Simulation summary

We ran HSE06@PBE on InAlPAs (space group P3m1) and found that its calculated E_g is 1.96 eV.